Simulation summary

NaCl-type CdSe (001) surface, film thickness 14.3 Å / PW91 (remark: doubtful) / near-Fermi-level density of states (DOS, window half-width ≈ 0.2 eV): 0.166 states/eV per atom
CuFe5Se6 [P-3m1], P substituting for Se (site 3 of 3), 16.7% P / PBEsol / unit cell dimension a: 3.571 Å / cell length c: 15.23 Å / mean dopant–neighbour distance over the 6 closest atoms: 2.350 Å / atomic volume change ΔΩ/Ω_0: -3.887 %
TlNi2S2 (101) surface [I4/mmm], film thickness 7.1 Å / PBEsol / γ_surf: 0.49 J m-2
Ge3C [P2/m], neutral C interstitial, 32-atom cell / GFN1-xTB (tight binding) / near-Fermi-level density of states (DOS, window half-width ≈ 0.4 eV): 0.270 states/eV per atom